Simulation summary

With DFT (PBEsol), we obtain for Ba2Bi2O5 [P21/c] (at 4.5 GPa) an electron band mass of 0.54 m0.